clean ruthenium (0001) surface, tetrakis(dimethylamido)hafnium adsorbed on a full inhibitor layer of butanal (bound by butanal → C4H7O* + ½ H2; 3.8 per nm²), less one molecule per cell,, 1.57 nm² periodic slab, gas held at 10 Pa | transition-state theory on rev-vdW-DF2//r2SCAN+rVV10 (remark: not checked against measurements; with estimated vibrations) | log10 of the equilibrium fractional coverage by the intact molecule, ignoring reactions (250 °C): -13.3